DFT results

[r2SCAN] ordered Hg₀.₅Zn₀.₅S₀.₅Se₀.₅ (112̄0) [R3m, no. 160], 16.3 Å film: electron affinity = 4.7 eV